Calculated properties

| crystal | system | functional | remark | result |
|---|---|---|---|---|
| gas-phase reaction InMe2(OtBu) → InMe2(OH) + Me2C=CH2 | - | CCSD(T)//PBE0-D3(BJ) | not checked against measurements | HTS − H_reactants at 298 K, single step 252.1 kJ mol⁻¹ |
| gas-phase reaction Si(CH3)3(OC(CF3)(CHC(CF3)(O))) → Hhfac + Si(CH2)(CH3)2 | Hhfac: hexafluoroacetylacetone (enol) | RPBE//ωB97M-V | the same calculation in ωB97M-V missed its lab check on main-group barriers | transition-state enthalpy relative to reactants at 298 K, one step 248.4 kJ mol⁻¹ |
| the gas-phase reaction Al(CH3CH(CH3)O)(CH3)2 + Si(OCH3)(OSiH3)3 → Al(OSi(OSiH3)3)(CH3CH(CH3)O)(CH3) + C2H6 | second reactant: a molecular model of a methoxy group; surface modeled: silica | ωB97M-V//ωB97X-D3(BJ) | not checked against measurements | enthalpy of activation at 298 K (singlet pathway, from separated reactants) 146.2 kJ mol⁻¹ |
| gas-phase reaction SiCl(CH3)3 + Si(OOH)(OSiH3)3 → Si(CH3)3(OOSi(OSiH3)3) + HCl | second reactant: a molecular model of a hydroperoxide; surface modeled: silica | PW6B95-D3(BJ)//ωB97X-D3(BJ) | not checked against measurements | enthalpy of activation at 298 K (singlet pathway, from separated reactants) 98.0 kJ mol⁻¹ |
| gas-phase reaction GeH3(tBu) → GeH2 + isobutane | - | ωB97M(2)//PBE0-D3(BJ) | the same calculation in ωB97M-V missed its lab check | HTS − H_reactants at 298 K, single step 250.1 kJ mol⁻¹ |
| gas-phase reaction MoO2Br2 + SiH3OH → MoO2(OSiH3)Br + HBr | second reactant: a molecular model of a lone silanol, in its smallest model; surface modeled: silica | PBE0-D3(BJ)//ωB97X-D3(BJ) | not checked against measurements | enthalpy of activation at 298 K (singlet pathway, from separated reactants) 32.9 kJ mol⁻¹ |
| gas-phase abstraction Ru(chd)(CO)3 + NH2 → Ru(cyclo[CH2CHCHCHCHCH])(CO)3 + NH3 | chd: 1,3-cyclohexadiene | PBE0-D3(BJ)//ωB97X-D3(BJ) | the same calculation in ωB97M-V missed its lab check on activation energies | enthalpy of activation at 298 K (doublet pathway, from separated reactants) -1.2 kJ mol⁻¹ |
| gas-phase reaction TaF4(NEt2) → TaF4(NHEt) + C2H4 | - | r2SCAN-D4//PBE0-D3(BJ) | not checked against measurements | HTS − H_reactants at 298 K, single step 268.5 kJ mol⁻¹ |
| gas-phase reaction GeH3(NiPr2) → GeH2 + HNiPr2 | - | ωB97M-V//PBE0-D3(BJ) | not checked against measurements | HTS − H_reactants at 298 K, single step 214.2 kJ mol⁻¹; one-step free-energy barrier, ΔG‡, at T = 298 K and p = 1 bar 215 kJ mol⁻¹; one-step free-energy barrier, ΔG‡, at T = 500 K and p = 1 bar 216 kJ mol⁻¹; one-step free-energy barrier, ΔG‡, at T = 700 K and p = 1 bar 216 kJ mol⁻¹ |
| the gas-phase reaction MoF6 + SiH(NH2)3 → MoHF5 + SiF(NH2)3 | second reactant: a molecular model of a hydride on nitride; surface modeled: silicon nitride | ωB97M-V//ωB97X-D3(BJ) | not checked against measurements | enthalpy of activation at 298 K (singlet pathway, from separated reactants) 27.9 kJ mol⁻¹ |
| gas-phase reaction TiCl3(NEt2) → TiHCl3 + EtN=CHMe | - | r2SCAN-D4//PBE0-D3(BJ) | not checked against measurements; the saddle lies below the separated products | HTS − H_reactants at 298 K, single step 192.3 kJ mol⁻¹ |
| abstraction WF5(g) + H(g) → WF4(g) + HF(g) | - | ωB97M-V//ωB97X-D3(BJ) | this method missed its lab check on activation energies; spin-contaminated; strong spin-orbit coupling is left out | enthalpy of activation at 298 K (singlet pathway, from separated reactants) 62.5 kJ mol⁻¹ |
| gas-phase reaction Ti(OMe)4 + H2S → Ti(OMe)3(SH) + MeOH | - | ωB97M-V//PBE0-D3(BJ) | not checked against measurements; the saddle lies below the separated products; the barrier from the reactants' complex may be much higher | one-step activation enthalpy at 298 K relative to the separated reactants 31.3 kJ mol⁻¹; ΔG^‡ at 298 K, 1 bar for one step, referenced to isolated reactants 80 kJ mol⁻¹; ΔG^‡ at 500 K, 1 bar for one step, referenced to isolated reactants 112 kJ mol⁻¹; ΔG^‡ at 700 K, 1 bar for one step, referenced to isolated reactants 142 kJ mol⁻¹ |
| the gas-phase reaction ZrCl3(NHtBu) → ZrCl3(NH2) + Me2C=CH2 | - | ωB97M-V//PBE0-D3(BJ) | not checked against measurements | HTS − H_reactants at 298 K, single step 256.3 kJ mol⁻¹; one-step free-energy barrier, ΔG‡, at T = 298 K and p = 1 bar 250 kJ mol⁻¹; one-step free-energy barrier, ΔG‡, at T = 500 K and p = 1 bar 246 kJ mol⁻¹; one-step free-energy barrier, ΔG‡, at T = 700 K and p = 1 bar 242 kJ mol⁻¹ |
| gas-phase reaction TeH(OH) → Te + H2O | - | ωB97M-V//PBE0-D3(BJ) | not checked against measurements; the products need a change of spin | HTS − H_reactants at 298 K, single step 172.5 kJ mol⁻¹; one-step free-energy barrier, ΔG‡, at T = 298 K and p = 1 bar 174 kJ mol⁻¹; one-step free-energy barrier, ΔG‡, at T = 500 K and p = 1 bar 175 kJ mol⁻¹; one-step free-energy barrier, ΔG‡, at T = 700 K and p = 1 bar 176 kJ mol⁻¹ |
| gas-phase reaction MoO2Br2 + B(OH)(OSiH3)2 → MoO2(OB(OSiH3)2)Br + HBr | second reactant: a molecular model of boron's hydroxyl; surface modeled: silica | PBE0-D3(BJ)//ωB97X-D3(BJ) | not checked against measurements; another of the model's groups binds in the highest saddle, which may lie too low | enthalpy of activation at 298 K (singlet pathway, from separated reactants) 51.4 kJ mol⁻¹ |